TlMnIn2O6 (No. 1) was studied in r2SCAN+U, where its magnetic moment per atom equals 0.0 μ_B/atom. RbHg2MnBr8 (No. 2) was studied in r2SCAN+U+rVV10, where its magnetic moment per atom equals 0.3 μ_B/atom. Within r2SCAN+U, Ca4MnFe3Si10O30 (No. 1) is found to have a magnetic moment per atom of 0.0 μ_B/atom. Within r2SCAN+U, CaCu3Ga2Ta2O12 (No. 201) is found to have a magnetic moment per atom of 0.0 μ_B/atom. AmPdH3 (No. 221) was studied in DFT (r2SCAN), where its magnetic moment per atom equals 1.4 μ_B/atom. Within r2SCAN+U, Mn3ClF5 (Cmmm) is found to have a magnetic moment per atom of 0.0 μ_B/atom. Within DFT (r2SCAN), V5MoRu4 (No. 123) is found to have a magnetic moment per atom of 0.2 μ_B/atom. Within DFT (r2SCAN), Ti2Fe3Sn (No. 194) is found to have a magnetic moment per atom of 0.7 μ_B/atom. Within DFT (r2SCAN), MoMn4Ru (No. 216) is found to have a magnetic moment per atom of 0.0 μ_B/atom. Within DFT (r2SCAN), Cr13Mn3 (No. 38) is found to have a magnetic moment per atom of 0.1 μ_B/atom. TlNpCl6 (P-31c) was studied in r2SCAN+U, where its magnetic moment per atom equals 0.2 μ_B/atom. Within DFT (r2SCAN), CaMnNiGe2 (No. 119) is found to have a magnetic moment per atom of 0.0 μ_B/atom. Ni2GeSe3 (No. 9) was studied in DFT (r2SCAN), where its magnetic moment per atom equals 0.0 μ_B/atom. Fr2PdP (No. 38) was studied in r2SCAN+rVV10, where its magnetic moment per atom equals 0.0 μ_B/atom. Y4RuBi (C2/c) was studied in DFT (r2SCAN), where its magnetic moment per atom equals 0.1 μ_B/atom. Within r2SCAN+U, FeRuO4 (No. 109) is found to have a magnetic moment per atom of 0.0 μ_B/atom.